Crystal & Symmetry & System & Functional & Remark & Result & experiment \\
\hline
Ce$_{2}$SrPbO$_{6}$ & R3, no. 146 & -2% biaxial strain in the (11-20) plane & MACE-MPA-0 (machine-learned potential) & - & energy relative to the unstrained cell 5.428 meV/atom; mean in-plane stress, positive in tension -2.668 GPa & - \\
Ba$_{2}$ZrPbO$_{6}$ & P4/mmm, no. 123 & - & PW91 & doubtful: it includes the strain energy of another functional's geometry & formation energy -2.67 eV per atom & - \\
Cu$_{2}$Mn$_{2}$AsSb & P4mm, no. 99 & +2.4% uniaxial strain along [001] & r2SCAN meta-GGA & not the ground state & density of states within about 0.2 eV of the Fermi level 0.431 states/eV per atom; spin polarisation near the Fermi level -27.48 %; largest spin moment on one atom 3.947 μB & - \\
WN & P6$_{3}$mc, no. 186 & - & TPSS & - & density of states within about 0.2 eV of the Fermi level 0.711 states/eV per atom; mean Fermi velocity 3.464 10⁵ m/s & - \\
HfWO$_{5}$ & I4mm, no. 107 & at 8 GPa & r2SCAN meta-GGA & - & volume 18.1 Å³ per atom & - \\
simple cubic Sn & - & - & DFT-LDA & - & computed band gap 0.00 eV & Sn (α): band gap 0.0 eV (0 K, direct) \\
WMo2 & Fmmm & - & DFT (PBE) & - & volume 15.9 Å³ per atom & - \\
La$_{2}$Ru$_{6}$InSi$_{3}$ & Pmm2, no. 25 & +1.5% uniaxial strain along [001] & DFT (PBEsol) & - & density of states within about 0.4 eV of the Fermi level 0.814 states/eV per atom; uniaxial stress, positive in tension 1.248 GPa & - \\
GeCoSi & F-43m, no. 216 & - & SevenNet-0 (machine-learned potential) & - & shear modulus (Hill average) 17.58 GPa; Young's modulus (Hill average) 50.59 GPa; elastic constant C11 160.7 GPa; elastic constant C12 127.1 GPa; elastic constant C44 18.14 GPa; Poisson's ratio (Hill average) 0.439 & - \\
WCr$_{3}$O$_{12}$ & Pm, no. 6 & - & PBE0 & - & computed smallest direct gap 3.129 eV & - \\
ordered In$_{0.5}$Ga$_{0.5}$Se & R3m, no. 160 & - & r²SCAN+D3(BJ) & - & lowest optical phonon at the zone centre (negative if imaginary) 50.65 cm⁻¹ & - \\
Ge$_{8}$Si$_{7}$C & Cm, no. 8 & - & DFT (PBE) & - & density of states within about 0.4 eV of the Fermi level 0.074 states/eV per atom & - \\